{"formula": "tetragonal Y₂SnSe", "sg": "No. 141", "xc": "r2SCAN+rVV10, harmonic", "lowest r2SCAN phonon frequency at zone-boundary points q = G/2 (negative if imaginary) [cm-1]": 47, "ω_max(Γ) (r2SCAN, no LO-TO splitting) [cm-1]": 195, "minimum optical phonon frequency at q = 0 (r2SCAN, imaginary given as negative) [cm-1]": 68, "⟨ωph⟩ (r2SCAN) [cm-1]": 133, "r2SCAN ZPE [meV per atom]": 24.7, "upper edge divided by lower edge of the lowest-frequency gap in the r2SCAN phonon spectrum (set to 1 without a gap)": 1}
{"formula": "tetragonal TaNb₂B₂(221) surface", "sg": "No. 127", "xc": "r²SCAN", "specific surface energy [J m⁻²]": 3.37}
{"formula": "orthorhombic MgScCrS₄", "sg": "No. 74", "xc": "Boltzmann equation in r2SCAN", "relative coherence contribution to the lattice thermal conductivity at 300 K (BTE, r2SCAN) [%]": 2.01, "mean relative phonon linewidth at 300 K (r2SCAN) [%]": 0.8}
{"formula": "GdCo3Ga2", "sg": "P6/mmm", "xc": "r²SCAN", "V/N [Å3/atom]": 14.9}